Computed values

PBE0-D3(BJ) run on gaseous HfF4(CO) finished: shortest Hf-F distance, centre to ligand = 1.889 Å, longest center-to-ligand Hf-F distance = 1.900 Å, distance from the central Hf to the ligand C atom = 2.683 Å, intrinsic atomic orbital charge on the central Hf = 1.89 e, QTAIM charge on the central Hf = 2.81 e
ωB97X-D3(BJ) run on gaseous HfF4(PH3)⁻, doublet, anion of: tetrafluoro(phosphine)hafnium finished: minimum center–ligand bond length r(Hf–F) = 1.970 Å, max. central atom-ligand distance d(Hf-F) = 1.986 Å, distance between the hafnium and phosphorus atoms = 2.675 Å, smallest angle subtended at hafnium by two bonded fluorine atoms = 93 degrees, largest angle subtended at Hf by two F atoms = 163 degrees, narrowest F–Hf–P angle = 83 degrees
ωB97X-D3(BJ) run on gaseous HfF4(SMe2)⁺, doublet, in loosely held pieces, cation of: (dimethyl sulfide)tetrafluorohafnium finished: shortest d(Hf–F) = 1.890 Å, distance between the hafnium and sulfur atoms = 4.639 Å